Calculated properties

Formula & Symmetry & System & Theory & Remark & Result \\
\hline
silicon (Si) & - & Zn on a lattice site neighboring Zn on a lattice site (ZnSi–ZnSi), global-minimum configuration found for each charge state & DD-r2SCAN & - & lowest principal value of the force dipole tensor at defect charge q = -1, Fermi level at the top of the valence band (positive when it dilates the crystal) -4.4 eV; intermediate principal value of the force dipole tensor (elastic dipole, positive for dilation of the crystal) in the -1 charge state, EF at the valence band top 3.9 eV; highest elastic dipole principal value for the defect with charge -1, Fermi level at the top of the valence band (expansion positive) 10.6 eV \\
ordered Hf0.5Zr0.5O2 & Pc & Y on the Hf site neighboring C on the O site (YHf–CO), ordered phase of the alloy, minimum-energy defect configuration at each q & DD-r2SCAN & not checked against measurements & lowest principal value of the force dipole tensor at defect charge q = -1, Fermi level at the top of the valence band (positive when it dilates the crystal) 8.1 eV; intermediate principal value of the force dipole tensor (elastic dipole, positive for dilation of the crystal) in the -1 charge state, EF at the valence band top 12.4 eV; highest elastic dipole principal value for the defect with charge -1, Fermi level at the top of the valence band (expansion positive) 25.2 eV \\
cubic yttrium oxide & Ia-3 & Sc on the Y site (ScY), global-minimum configuration found for each charge state & HSEsol & the supercell may bias an open shell's anisotropy; not checked against measurements & lowest principal value of the force dipole tensor at defect charge q = -1, Fermi level at the top of the valence band (positive when it dilates the crystal) -6.5 eV; intermediate principal value of the force dipole tensor (elastic dipole, positive for dilation of the crystal) in the -1 charge state, EF at the valence band top -4.6 eV; highest elastic dipole principal value for the defect with charge -1, Fermi level at the top of the valence band (expansion positive) -2.2 eV \\
alpha-alumina & R-3c & Si on the Al site neighboring Cl on the O site (SiAl–ClO), global-minimum configuration found for each charge state & r²SCAN & not checked against measurements & lowest eigenvalue of the elastic dipole tensor in charge state 0 (positive for lattice expansion) 22.4 eV; intermediate principal elastic dipole component, charge 0 (sign convention: positive = expansive) 30.0 eV; maximum eigenvalue of the elastic dipole tensor Pij for q = 0 (positive = expansive) 39.4 eV \\
HfO2 & Pca21 & Sc on Hf's site next to Si on Hf's site, in its lowest form at each charge & r²SCAN & not checked against measurements & lowest principal value of the force dipole tensor at defect charge q = -1, Fermi level at the top of the valence band (positive when it dilates the crystal) -15.6 eV; intermediate principal value of the force dipole tensor (elastic dipole, positive for dilation of the crystal) in the -1 charge state, EF at the valence band top 1.4 eV; highest elastic dipole principal value for the defect with charge -1, Fermi level at the top of the valence band (expansion positive) 6.8 eV \\
alpha-quartz SiO2 & P3221 & Hf on Si's site next to interstitial O, in its lowest form at each charge & HSE & depends on the cell's size; not checked against measurements & lowest principal value of the force dipole tensor at defect charge q = -2, Fermi level at the top of the valence band (positive when it dilates the crystal) -0.4 eV; intermediate principal value of the force dipole tensor (elastic dipole, positive for dilation of the crystal) in the -2 charge state, EF at the valence band top 12.7 eV; highest elastic dipole principal value for the defect with charge -2, Fermi level at the top of the valence band (expansion positive) 14.4 eV \\
baddeleyite (zirconia) & - & Ta on the Zr site neighboring Ga on the Zr site (TaZr–GaZr), global-minimum configuration found for each charge state & HSE & not checked against measurements & lowest eigenvalue of the elastic dipole tensor in charge state 0 (positive for lattice expansion) -14.8 eV; intermediate principal elastic dipole component, charge 0 (sign convention: positive = expansive) -9.7 eV; maximum eigenvalue of the elastic dipole tensor Pij for q = 0 (positive = expansive) -3.9 eV \\
β-gallium oxide & C2/m & F on the O site neighboring Be on the Ga site (FO–BeGa), global-minimum configuration found for each charge state & r²SCAN & not checked against measurements & lowest eigenvalue of the elastic dipole tensor in charge state 0 (positive for lattice expansion) -10.1 eV; intermediate principal elastic dipole component, charge 0 (sign convention: positive = expansive) -7.9 eV; maximum eigenvalue of the elastic dipole tensor Pij for q = 0 (positive = expansive) -1.7 eV \\
gallium nitride (GaN) & - & P on the N site neighboring Cd on the Ga site (PN–CdGa), global-minimum configuration found for each charge state & HSE & not checked against measurements & lowest eigenvalue of the elastic dipole tensor in charge state 0 (positive for lattice expansion) 19.6 eV; intermediate principal elastic dipole component, charge 0 (sign convention: positive = expansive) 29.0 eV; maximum eigenvalue of the elastic dipole tensor Pij for q = 0 (positive = expansive) 30.0 eV \\
4H-silicon carbide & P6_3mc & N on the C site neighboring Be on the Si site (NC–BeSi), global-minimum configuration found for each charge state & r²SCAN & not checked against measurements & lowest principal value of the force dipole tensor at defect charge q = -1, Fermi level at the top of the valence band (positive when it dilates the crystal) -7.5 eV; intermediate principal value of the force dipole tensor (elastic dipole, positive for dilation of the crystal) in the -1 charge state, EF at the valence band top -7.5 eV; highest elastic dipole principal value for the defect with charge -1, Fermi level at the top of the valence band (expansion positive) -1.0 eV \\
hafnon (hafnium silicate) & - & N on the O site neighboring B on the Si site (NO–BSi), global-minimum configuration found for each charge state & DD-r2SCAN & the pair may not be bound; not checked against measurements & lowest principal value of the force dipole tensor at defect charge q = -2, Fermi level at the top of the valence band (positive when it dilates the crystal) -4.2 eV; intermediate principal value of the force dipole tensor (elastic dipole, positive for dilation of the crystal) in the -2 charge state, EF at the valence band top -3.0 eV; highest elastic dipole principal value for the defect with charge -2, Fermi level at the top of the valence band (expansion positive) -1.8 eV \\